Calculated properties

Crystal & System & Method & Remark & Result \\
\hline
uncovered (0001) face of cobalt & surface Co atom (bonded to 9 Co, and to O of the adsorbate; 0.1 Å above the adsorbate-free surface's top heavy atom; one of 2 alike) beside intact adsorbed acetylacetone (enol), at a coverage of 1.19/nm² & r2SCAN on r2SCAN+rVV10 geometries & - & ground-state QTAIM charge of Co 0.16 e; Bader charge of Co with the core hole (hole charge included) 0.03 e; ground-state μ$_{spin}$(Co) 1.90 Bohr magnetons; site-resolved Co spin moment after core-hole creation 0.54 Bohr magnetons \\
clean CoSi$_{2}$(111) surface with Si–Co–Si trilayer termination & surface Co atom (bonded to 6 Si, and to C and Al of the adsorbate; level with the adsorbate-free surface's top heavy atom) beside intact adsorbed AlEt3, at a coverage of 0.91/nm² & r2SCAN on r2SCAN+rVV10 geometries & at best metastable, as a reacted form is lower & ground-state QTAIM charge of Co -0.67 e; Bader charge of Co with the core hole (hole charge included) -0.46 e \\